First-principles data

- polar o-phase of ZrO₂ (Pca2₁), lattice-matched to the polar phase's (011) plane under +3% biaxial strain, in its own preferred orientation by energy: HSE06 on r2SCAN+rVV10 geometries (remark: not checked against measurements) top of the occupied states relative to that of the polar orthorhombic Pca2_1 film, anion-aligned 0.00 eV, conduction-band offset relative to the polar Pca21 film (anion-aligned) 0.00 eV
- polar orthorhombic (Pca21) HfO2 with Ca on 6.25% of the cation sites and compensating vacancies on 3.12% of the O sites, clamped to the polar phase's (001) plane at +2% biaxial strain, in its own lowest orientation, one quasi-random Hf30Ca2O62 cell: HSE06 on r2SCAN+rVV10 geometries (remark: not checked against measurements) top of the occupied states relative to that of the polar orthorhombic Pca2_1 film, anion-aligned -0.02 eV, conduction-band offset relative to the polar Pca21 film (anion-aligned) 0.04 eV
- antipolar orthorhombic (Pbca) ZrO2 with Lu on 6.25% of the cation sites and compensating vacancies on 1.56% of the O sites, clamped to the polar phase's (001) plane at +2% biaxial strain, in its own lowest orientation, one quasi-random Zr30Lu2O63 cell: HSE06 on r2SCAN+rVV10 geometries (remark: not checked against measurements) top of the occupied states relative to that of the polar orthorhombic Pca2_1 film, anion-aligned -0.08 eV, conduction-band offset relative to the polar Pca21 film (anion-aligned) 0.03 eV
- polar orthorhombic (Pca21) ZrO₂ with La on 6.25% of the cation sites and compensating vacancies on 1.56% of the O sites, in-plane cell vectors of the polar phase's (111) plane scaled by +1% biaxial strain, own orientation of lowest energy, one special quasi-random Zr₃₀La₂O₆₃ cell: HSE06 on r2SCAN+rVV10 geometries (remark: not checked against measurements) top of the occupied states relative to that of the polar orthorhombic Pca2_1 film, anion-aligned 0.00 eV, conduction-band offset relative to the polar Pca21 film (anion-aligned) 0.00 eV